{"formula": "α-cristobalite SiO2(101) with a single-silanol density of 4.9 nm⁻²", "case": "band of the O-H stretch of weakly hydrogen-bonded OH bonded to Si (one mode per cell) at the reacting site before the step O-MoCl4* + SiH4 → O-MoHCl3* + SiH3Cl (earlier: MoCl5 binds at O-H and loses Cl as HCl), 1.6 nm² cell", "xc": "PBEsol", "average length of the stretching bonds [Å]": 0.984}
{"formula": "hydroxylated monoclinic HfO2(001), with 7.6 bridging OH per nm²", "case": "band of the Mo-O stretch of O bonded to Hf and Mo (one mode per cell) at the reacting site after the step O-H* + O-MoO2Cl* → (O)2MoO2* + HCl (earlier: MoO2Cl2 binds at O-H and loses Cl as HCl), 1.1 nm² cell", "xc": "rev-vdW-DF2", "remark": "the product may have lower forms", "average length of the stretching bonds [Å]": 1.799}
{"formula": "adsorbate-free monoclinic ZrO2(-111)", "case": "band of the Hf-Cl stretch of Cl bonded to Hf (one mode per cell) at the reacting site after the step HfCl3* → HfCl2* + Cl* (earlier: HfCl4 dissociates at its bond to Cl), 1.3 nm² cell", "xc": "rev-vdW-DF2", "remark": "the product may have lower forms", "average length of the stretching bonds [Å]": 2.334}
{"formula": "clean GaN(10-10)", "case": "band of the O-H stretch of weakly hydrogen-bonded OH bonded to Ga (one mode per cell) at the reacting site after the step H2O(g) → OH* + H* (at two bonded surface atoms (bare Ga and bare N)), 1.3 nm² cell", "xc": "r2SCAN+rVV10", "remark": "the product may have lower forms", "average length of the stretching bonds [Å]": 0.965, "k_∥ (Cartesian, interatomic, along the bond) [eV/Å²]": 48.6, "H···N hydrogen bond distance [Å]": 2.59}